First-principles data

Formula & Symmetry & System & Functional & Remark & Result \\
\hline
L21 Ni$_2$SnZr & - & in the NbNi$_2$Sn lattice & LAK & - & density of states within about 0.2 eV of the Fermi energy 0.536 states/eV per atom; average v$_F$ 3.780 10⁵ m/s; largest local spin magnetic moment μ$_{spin}$ 0.000 μB \\
Zr4AuIn3 & P4/mmm & - & WC & - & density of states within about 0.2 eV of the Fermi energy 0.629 states/eV per atom \\
tetragonal As$_2$BiCsZn$_4$ & P4/mmm & at 0.5 gigapascals & optB88-vdW & - & density of states within about 0.2 eV of the Fermi energy 0.138 states/eV per atom \\
Ta2NbWRu2 & Cmmm & - & LDA+SOC & - & density of states within about 0.2 eV of the Fermi energy 0.763 states/eV per atom \\
rhombohedral CN$_3$NbTi$_3$ & R3m & - & HSE06 & - & density of states within about 0.2 eV of the Fermi energy 0.284 states/eV per atom \\
tetragonal AlGaSc$_2$ & P4/mmm & in the Sc$_2$ZnGa lattice & r2SCAN+rVV10 & - & density of states within about 0.2 eV of the Fermi energy 0.379 states/eV per atom; average v$_F$ 4.308 10⁵ m/s \\
orthorhombic B$_3$CV$_6$ & Amm2 & in the Mo$_6$B$_3$C lattice & PBEsol & - & density of states within about 0.2 eV of the Fermi energy 0.386 states/eV per atom \\
cubic Mg$_4$ScSr & F$\bar{4}$3m & uniaxial [110] strain of +1.6% & BEEF-vdW & - & density of states within about 0.2 eV of the Fermi energy 0.872 states/eV per atom; strain energy 1.180 meV per atom; σ (uniaxial, tension positive) 0.826 GPa \\
tetragonal CuFePd$_2$ & P4/mmm & uniaxial [001] strain of +0.75% & HISS & doubtful: it relaxed to a cell whose proportions differ from the given one's by over 8% & density of states within about 0.2 eV of the Fermi energy 0.201 states/eV per atom; spin polarization near the Fermi level -10.36 %; largest local spin magnetic moment μ$_{spin}$ 3.638 μB; σ (uniaxial, tension positive) 3.498 GPa \\
Ta4GaSi & I422 & - & vdW-DF-cx & - & density of states within about 0.2 eV of the Fermi energy 0.554 states/eV per atom \\
tetragonal AlCaSr$_2$ & P4mm & - & r2SCAN-L & - & density of states within about 0.2 eV of the Fermi energy 0.940 states/eV per atom \\
hexagonal As$_2$BaTi & P6$_3$/mmc & (0001)-plane biaxial strain: +2.4% & HSE06 & - & density of states within about 0.2 eV of the Fermi energy 0.163 states/eV per atom; average in-plane stress (tensile positive) 2.357 GPa \\
cubic AuBa$_2$ & Fm$\bar{3}$m & - & r²SCAN & - & density of states within about 0.2 eV of the Fermi energy 1.232 states/eV per atom; average v$_F$ 3.807 10⁵ m/s; direction-averaged ω$_p$ 3.796 eV; directionally averaged resistivity–mean free path product 15.64 10⁻¹⁶ Ω m² \\
Ti6Si2P & P-62m & on the lattice of Ti6Ga2P & MS2 & - & density of states within about 0.2 eV of the Fermi energy 0.464 states/eV per atom \\
orthorhombic Al$_3$CuNiRu & Amm2 & - & HSEsol & - & density of states within about 0.2 eV of the Fermi energy 0.365 states/eV per atom \\
orthorhombic RhV & Cmmm & - & r2SCAN+D3(BJ) & - & density of states within about 0.2 eV of the Fermi energy 0.575 states/eV per atom; average v$_F$ 3.218 10⁵ m/s \\